Calculated properties

crystal & space group & case & theory & remark & result \\
\hline
reactant complex for gas-phase oxidative addition of CH3OH to IrCl3 to give IrH(CH3O)Cl3 & - & triplet state & ωB97X-D3(BJ) & - & d(O–H) for the bond broken by the reaction 0.97 Å; bond order (Mayer) of the O–H bond broken on going from reactants to products 0.92; Ir–O distance (bond formed in the reaction) 2.08 Å; Ir-O Mayer bond order (bond formed by the reaction) 0.42; Ir–H distance (bond formed in the reaction) 2.54 Å; Ir-H Mayer bond order (bond formed by the reaction) 0.00 \\
clean, 2×1-reconstructed (001) face of silicon & - & band of the scissor of SiH2 bonded to Cl and Ge (one mode per cell) at the reacting site after the step SiH3Cl(g) → SiH2Cl* + H* (at neighbouring atoms of two dimers in one row (bare Si and bare Ge)), computational cell 2.4 nm² in area & rev-vdW-DF2 & not checked against measurements; the product may have lower forms & IR intensity per cell with the field normal to the surface 23 km/mol \\
MgAl2O4 spinel & Fd-3m & Mn on Al's site & HSE06 & this method missed its lab check on levels & emission FWHM at 300 K for hole capture in charge state -1 0.84 eV \\
amorphous oxide with a metal composition of In:Ga:Zn = 3:1:1 & - & O atom (bonded to 3 In and 1 Zn at 2.10 to 2.23 Å), defect-free, melt-quenched sample 8 & HSE06 on r2SCAN geometries & such values missed their lab check; a learned potential made the glass & C_Q(¹⁷O) -2.84 MHz \\
hexagonal La2O3 & - & pair made of a Zr atom occupying a La lattice site and a vacancy on the O sublattice, charge 0, spin 1/2, on the O site with 4 La at a mean 2.39 Å, about Cs symmetry, nucleus: La with 6 O at 2.34 to 2.78 Å, 3.76 Å from the atom with the most spin & PBEsol on HSE06 geometries & hardly checked against measurements for such a metal; this charge is never the stable one; the orbital term is left out, and may be large; the isotropic part lacks core polarization & isotropic hyperfine constant a_iso of ¹³⁹La 48.0 MHz; ¹³⁹La dipolar hyperfine term A_dip (A∥ = A_iso + 2A_dip) 9.48 MHz \\
stibnite Sb2S3 & Pnma & Sn on Sb's site, on the 4c site with 5 S neighbours at a mean 2.70 Å & r2SCAN+rVV10 with HSE06 band edges & a further charge may be stable; this method missed its lab check & maximum stable charge state, q_max 1 e; lowest stable charge state -1 e \\
bare, unpassivated NiSi(010) (space group No. 62, Pnma setting, b shortest) & - & Cl atom (in Cl4W; bonded to W, and to Ni of the surface; Cl-W 2.35 Å, Cl-surface Ni 2.43 Å) of reacted WCl5 (split into Cl4W (on Ni and Si) and Cl (on Si)), areal coverage of 0.89 per square nanometer & RPBE ΔSCF on r2SCAN+rVV10 geometries & its lab check passed, but had no case like this; the thin slab distorts; the surface is metastable, as it has a lower form; other products may be lower & Cl 2p3/2 BE (vs. E_F, one-point calibration to experiment) 198.62 eV \\
monoclinic HfO2 & - & pair made of a Si atom occupying a Hf lattice site and a Si atom occupying a Hf lattice site, total spin moment of 0 μB in the -2 charge state and 1 μB in the -3 charge state, with a metastable structure in the -2 charge state & HISS & a lower electronic state was found; one charge is never the lowest (negative U); the pair isn't bound at some charges; one vibration describes it poorly; the host also self-traps holes; such values missed their lab check & emission FWHM at 0 K for hole capture in charge state -3 0.42 eV \\
α-cristobalite SiO2(101) with 4.9 single silanols per nm² & - & reaction O-SnMe(NMe2)2* + NH3 → O-SnMe(NH2)(NMe2)* + HNMe2 (co-reactant's ligand exchange; following O-H* + SnMe(NMe2)3 → O-SnMe(NMe2)2* + HNMe2; the grafted Sn is bonded to one O of the surface), 1.63 nm² cell & r2SCAN+rVV10 & so low a frequency is only rough & lower limit of the transition-state imaginary vibrational frequency 135 1/cm \\
amorphous In-Ga oxide (In:Ga = 2:1) & - & hydroxyl's O at interstitial H (charge +1) & r2SCAN with a full core hole & such values missed their lab check; a learned potential made the glass; some sites include a lasting rearrangement of the glass & ⟨E_onset⟩ of the O K edge (mean of 11 sites coordinated to 3 In, σ_abs = 0.25 Mb, broadening 1 eV, aligned to exp. ZnO peak) 533.33 eV; mean O K-edge onset energy of the 3 sites coordinated by 1 In and 1 Ga (at a cross section of 0.25 Mb, 1 eV broadening, aligned to the experimental ZnO peak) 533.45 eV; mean O K-edge onset energy of the 7 sites coordinated by 1 In and 2 Ga (at a cross section of 0.25 Mb, 1 eV broadening, aligned to the experimental ZnO peak) 533.96 eV; centroid of the O K-edge X-ray absorption spectrum between 528 and 548 eV, broadened by 1 eV, aligned to the experimental peak of ZnO and averaged over 33 sites 539.43 eV; O K-edge absorption centroid (528–548 eV, 1 eV broadening, calibrated to the measured ZnO peak, minimum over 33 sites) 538.80 eV; centre of gravity of the oxygen K-edge X-ray absorption from 528 to 548 eV, with 1 eV broadening and the energy scale set by the measured ZnO peak, largest of 33 site values 540.15 eV \\
CuAu-I ordered InGaAs2 & P-4m2 & Si on In's site next to interstitial H, In and Ga in alternate (001) planes (the real alloy is mostly random), charge 0, atom: Si with 1 H at 1.52 Å and 4 As at 2.39 to 2.91 Å, part of the defect & r2SCAN & - & net Bader charge on Si in the ground state 1.50 e \\
theta-TaN & P-6m2 & Mo migration by the vacancy mechanism, path: the lowest for long-range travel within one plane, on Ta's site, paired with a vacancy of Ta & RPBE & a rival form or path lies close; not checked against measurements & pressure derivative of the migration barrier, dE_m/dP 5.5 Å³; slope of migration energy vs. tensile biaxial strain in the (001) plane -175 meV/%; smallest signed change in migration barrier per unit tensile strain over all orientations, uniaxial stress along [100] -104 meV/%; maximum strain derivative of the migration barrier over orientations, uniaxial stress along [100] (tensile strain positive) 23 meV/% \\
3C-SiC & F-43m & B on C's site next to B on C's site, 3C polytype, charge +1, spin 1/2, about Cs symmetry, nucleus: Si with 2 C at 1.83 to 1.84 Å and 2 B at 1.98 Å, 1.98 Å from the atom with the most spin & HSE06 & probably depends on the cell's size; the isotropic part lacks core polarization & smallest-magnitude principal value of the ²⁹Si hyperfine tensor 6.87 MHz; ²⁹Si principal hyperfine coupling constant (intermediate in magnitude) 11.8 MHz; ²⁹Si principal hyperfine coupling constant of largest magnitude 20.9 MHz \\
a-GaZnO (Ga:Zn = 5:1) & - & O atom (bonded to 3 Ga; 3.50 Å from the defect) at interstitial H (charge +1; as a hydroxyl; nearest metals Ga at 2.5 Å, Ga at 2.5 Å, Ga at 2.8 Å, Zn at 3.1 Å and Zn at 3.3 Å) & LAK on r2SCAN geometries & such values missed their lab check; a learned potential made the glass & C_Q(¹⁷O) 6.00 MHz \\
Al substituting for W at the coincidence interface of tetragonal WSi2(110) with N-terminated TiN(111) & - & one solute atom per 0.71 nm², matched at 4:9 surface cells, rotated by 0.2°, TiN strained by 1.2% and 0.4% & r2SCAN & this method missed its lab check; an idealized interface, with no sites tried inside the TiN; the fracture surfaces are metastable & free-surface minus interface segregation energy per solute atom (Rice-Wang, negative = embrittling), with the solute on the TiN fracture surface -1.39 eV; ΔW_sep/A, solute on the TiN fracture surface -0.31 J/m^2 \\
bare Pd(111) & - & ordered monolayer of the phosphonic acid C4H11O3P (R-PO(OH)2 → RPO3H* + ½ H2, R = butyl), 5.09 molecules per nm², 1 per cell & BEEF-vdW on rev-vdW-DF2 geometries & not checked against measurements; r2SCAN+rVV10's magnetism here may be an artefact & reaction energy per molecule relative to the uncoated surface and gas-phase molecules (negative = favorable) -0.39 eV; φ (uncoated substrate) 5.48 eV \\
the reaction Ti(CH3)Cl3* → Ti(CH2)Cl3* + H* on Si-terminated C54-TiSi2(111) precovered with 17.6 H per nm² & - & 1.36 nm² cell & RPBE//rev-vdW-DF2 & the layer has a lower arrangement that the search missed; the surface itself rearranges; the layer rearranges into a higher form than its reference, and a lower one may exist; the search may have missed a lower arrangement of the layer; may include a further rebuilding of the surface; the clean surface was searched harder than the layer & change in transition-state energy from the clean surface, with both energies relative to the gas 1.50 eV \\
zinc-blende GaAs & F-43m & B on Ga's site next to a vacancy of As, net spin 1 μB at charge 0 and 0 μB at charge -1, in a metastable form at charge 0 & HSE06 & the same atoms are lower as another defect; a lower electronic state was found; the pair isn't bound at some charges; such values missed their lab check & ΔE_rel at q = 0, initial geometry q = -1 0.36 eV; ΔE_rel at q = -1, initial geometry q = 0 0.48 eV \\
Mo3Si & Pm-3n & interstitial C, most stable site, C next to 1 Si and 1 Mo, C taken from CH4 with release of H2 & RPBE on rescaled r2SCAN geometries & not checked against measurements & solution energy E_sol excluding zero-point energy 4.80 eV; energy of dissolution (r2SCAN ZPVE included) 4.25 eV \\
a shorted capacitor of polar (Pca21) Hf0.5Zr0.5O2 (001) between Cu(111) electrodes & - & 8 cation planes thick, ordered alloy, fcc Cu strained to fit the film, abrupt single-domain model, polarization counted from cubic fluorite, polarized from bottom to top, with one O moved from the film's outermost layer into the electrode at the bottom interface, one per 79 Å², neutral cell & r2SCAN+rVV10 & not checked against measurements; the moved atom left the layer that it was put in & post-relaxation distance between the moved O and the closest Cu 1.96 Å \\
the reaction Ir(CH2CHCH2)3* + H* → Ir(CH2CHCH2)2* + CH3CHCH2* on Ir(211) precovered with 5.5 H per nm² & - & 1.82 nm² cell & RPBE//rev-vdW-DF2 & only an estimate, as no saddle converged; the clean surface's cell may differ in width; the clean surface's value is doubtful & change in transition-state energy from the clean surface, with both energies relative to the gas 2.02 eV \\
In(CH3O)F2 + CH3OH → In(CH3O)2F + HF (gas-phase protonolysis) & - & - & r2SCAN-D4//ωB97X-D3(BJ) & - & enthalpy of reaction at 298 K 27.7 kJ/mol \\
the reaction TaBr5* + Al* → TaBr4* + AlBr* on Al-terminated Al3Ta(110) precovered with 17.2 Al per nm² & - & 1.4 nm² cell & RPBE//rev-vdW-DF2 & the saddle has no imaginary mode on a rigid slab & activation barrier with respect to the separately adsorbed reactants 0.38 eV \\
hydroxylated α-Al2O3(0001), with 15.3 bridging OH per nm² & - & band of the bend of OH bonded to two Al (the highest in wavenumber of 3 such; one mode per cell) at the reacting site after the step O-H* + SiPh(OMe)3 → O-SiPh(OMe)2* + MeOH, 1.4 nm² cell & rev-vdW-DF2 & not checked against measurements; the product may have lower forms & IR intensity per cell with the field normal to the surface 1.3 km/mol \\